formula	symmetry	system	functional	remark	result
cubic yttrium oxide	Ia-3	N_O–Hᵢ, charge 0, C1 symmetry, local vibrational mode: the 2nd highest of 3, a bend or wag of H across its bond to N	r2SCAN meta-GGA	-	harmonic wavenumber 898 cm-1; harmonic wavenumber (¹⁵N in place of ¹⁴N at the defect's N) 898 cm-1
α-cristobalite SiO₂(101) slab bearing 4.9 single silanols (≡Si-OH) per square nanometer of surface	-	band of the C-C stretch of CH3 bonded to C (mixed with the rock of CH3 bonded to C; the higher in wavenumber of 2 such; one mode per cell) at the reacting site after the step O-HfCl3* + iPrOH → O-HfCl2(OiPr)* + HCl (earlier: HfCl4 binds at O-H and loses Cl as HCl), cell area 1.6 nm²	rev-vdW-DF2	such values missed their lab check in r2SCAN+rVV10; the product may have lower forms	harmonic wavenumber 1121 cm-1